Simulation summary

Q: What does PBEsol give for a (1 0 0) slab of Co-Ni-Ag-Al compound Co2NiAgAl4 (Cmmm, no. 65) (12.1 Å slab)?
A: The surface energy per unit area is 2.0 J/m^2.

Q: What does PBEsol give for the (010) surface of TiV4Cr (C2/m) (4.1 Å film)?
A: The surface energy per unit area is 2.6 J/m^2.

Task: estimate the r2SCAN+D3(BJ) result for a (1 0 0) slab of silver cadmium gallium oxide AgCd2GaO4 (I-42m, no. 121) (5.1 Å slab) (remark: doubtful: it includes the strain energy of another functional's geometry).
Answer: surface energy per unit area 1.4 J/m^2

Q: What does MEAM (force field) give for a (0 0 1) slab of Ca-Mg compound Ca4Mg (P-421c, no. 114) (7.7 Å slab)?
A: The surface energy per unit area is 0.5 J/m^2.

Q: What does PET-OMat-S (machine-learned potential) give for the (101) surface of Fe5Co3Pd2 (P4/mmm) (8.1 Å film)?
A: The surface energy per unit area is 2.2 J/m^2.

Task: estimate the AM05 result for a (1 0 0) slab of Au-Zn compound Au2Zn3 (Fdd2, no. 43) (6.9 Å slab) (remark: doubtful: it includes the strain energy of another functional's geometry).
Answer: surface energy per unit area 1.2 J/m^2

Q: What does r2SCAN+SOC give for a (1 1 0) slab of Sc-Zr-Zn compound ScZrZn2 (Fm-3m, no. 225) (7.0 Å slab)?
A: The surface energy per unit area is 1.6 J/m^2.

Task: estimate the MS-B86bl result for the (110) surface of BaSrSi (F-43m) (13.6 Å film) (remark: doubtful: it includes the strain energy of another functional's geometry).
Answer: surface energy per unit area 0.5 J/m^2

Q: What does HSE06 give for a (0 1 0) slab of La-Zn-Al compound LaZnAl (Pnma, no. 62) (9.3 Å slab) (remark: doubtful: it includes the strain energy of another functional's geometry)?
A: The surface energy per unit area is 1.2 J/m^2.

Task: estimate the r2SCAN+SOC result for a (0 0 1) slab of Pd-Au-Al compound Pd6Au5Al (Immm, no. 71) (18.7 Å slab) (remark: doubtful: it includes the strain energy of another functional's geometry).
Answer: surface energy per unit area 1.3 J/m^2

Task: estimate the LDA result for a (1 0 0) slab of Ca-Zn-Al compound CaZn3Al (I4mm, no. 107) (10.4 Å slab) (remark: doubtful: it includes the strain energy of another functional's geometry).
Answer: surface energy per unit area 1.1 J/m^2

Task: estimate the r2SCAN result for a (10-10) slab of potassium nitride KN3 (R-3m, no. 166) (10.7 Å slab).
Answer: surface energy per unit area 0.3 J/m^2

Task: estimate the r2SCAN result for the (11-20) surface of AuCuSnBi (P3m1) (4.4 Å film).
Answer: surface energy per unit area 0.5 J/m^2

Q: What does r2SCAN give for a (1 1 0) slab of yttrium scandium nitride YScN2 (I41/amd, no. 141) (6.6 Å slab)?
A: The surface energy per unit area is 2.2 J/m^2.

Task: estimate the HSE06 result for the (101) surface of TaNb4Mn5 (P4/mmm) (5.9 Å film) (remark: doubtful: it includes the strain energy of another functional's geometry).
Answer: surface energy per unit area 3.6 J/m^2

Task: estimate the PBEsol result for a (0 1 0) slab of titanium germanide Ti3Ge (Cmcm, no. 63) (9.1 Å slab).
Answer: surface energy per unit area 1.9 J/m^2

Q: What does LDA give for the (110) surface of TaPt (P4/nmm) (9.4 Å film) (remark: doubtful: it includes the strain energy of another functional's geometry)?
A: The surface energy per unit area is 2.6 J/m^2.

Task: estimate the optB86b-vdW result for a (1 1 0) slab of Ni-Al compound NiAl4 (I4/mmm, no. 139) (3.9 Å slab) (remark: doubtful: it includes the strain energy of another functional's geometry).
Answer: surface energy per unit area 1.5 J/m^2

Task: estimate the LDA result for a (1 1 0) slab of Nb-V compound Nb5V (C2/m, no. 12) (9.2 Å slab) (remark: doubtful: it includes the strain energy of another functional's geometry).
Answer: surface energy per unit area 2.8 J/m^2

Q: What does rMS-RPBEl give for a (0001) slab of vanadium carbide V3C2 (R-3c, no. 167) (9.1 Å slab) (remark: doubtful: it includes the strain energy of another functional's geometry)?
A: The surface energy per unit area is 3.4 J/m^2.

Q: What does PBEsol give for a (0 0 1) slab of Nb-Co compound Nb2Co7 (C2/m, no. 12) (11.7 Å slab)?
A: The surface energy per unit area is 2.8 J/m^2.

Q: What does MS-PBEl give for a (0 1 0) slab of Ru-Co-Cu-Al compound RuCoCu2Al5 (Imm2, no. 44) (6.2 Å slab) (remark: doubtful: it includes the strain energy of another functional's geometry)?
A: The surface energy per unit area is 1.2 J/m^2.

Task: estimate the MEAM (force field) result for the (11-20) surface of PdNi6 (R-3m) (3.8 Å film).
Answer: surface energy per unit area 1.9 J/m^2

Task: estimate the HSE06 result for a (11-20) slab of Ir-Rh-Co compound Ir2RhCo3 (P3m1, no. 156) (5.3 Å slab) (remark: doubtful: it includes the strain energy of another functional's geometry).
Answer: surface energy per unit area 2.5 J/m^2

Task: estimate the EAM (force field) result for a (11-20) slab of Co-Al compound CoAl5 (P-3m1, no. 164) (8.4 Å slab).
Answer: surface energy per unit area 1.5 J/m^2

Q: What does PBEsol give for a (11-20) slab of lutetium copper silicide LuCuSi (P63/mmc, no. 194) (8.1 Å slab)?
A: The surface energy per unit area is 1.9 J/m^2.

Q: What does rMS-RPBEl give for a (0 0 1) slab of In-Sn compound In8Sn (I4/mmm, no. 139) (7.5 Å slab) (remark: doubtful: it includes the strain energy of another functional's geometry)?
A: The surface energy per unit area is 0.3 J/m^2.

Task: estimate the vdW-DF-C09 result for the (10-10) surface of CaCu2Al (R-3m) (12.1 Å film) (remark: doubtful: it includes the strain energy of another functional's geometry).
Answer: surface energy per unit area 1.6 J/m^2

Task: estimate the PBEsol result for a (0 1 0) slab of zirconium titanium niobium nitride ZrTiNbN3 (C2/c, no. 15) (4.7 Å slab).
Answer: surface energy per unit area 2.7 J/m^2

Task: estimate the r2SCAN result for the (100) surface of BaCaCdPAs (Cmc21) (6.5 Å film).
Answer: surface energy per unit area 0.9 J/m^2

Q: What does mBEEF give for ScPbIO6(11-20) (P312, no. 149) (5.4 Å slab) (remark: doubtful: it includes the strain energy of another functional's geometry)?
A: The surface energy per unit area is 1.0 J/m^2.

Q: What does PBEsol give for Pb2HgS2I2(0 1 0) (C2/m, no. 12) (6.6 Å slab)?
A: The surface energy per unit area is 0.3 J/m^2.